formula, system, method, result
reaction SnCl2(g) + Si2H6(g) → Sn(SiH3)Cl(g) + SiH3Cl(g), -, ωB97X-D3(BJ), newly formed Sn–Si bond distance in product 1 2.61 Å; Mayer bond order of the first product's new tin–silicon bond 0.94; Hirshfeld charge of Sn in the first product 0.34 e; Si–Cl internuclear separation for the new bond in the second-listed product 2.05 Å; Mayer's bond order for the new silicon-chlorine bond in the second-listed product 1.13; Hirshfeld atomic charge of Si in the second reaction product 0.34 e
gaseous Sn(SiH3), name: (silyl)tin, ωB97X-D3(BJ), R_Sn–Si 2.593 Å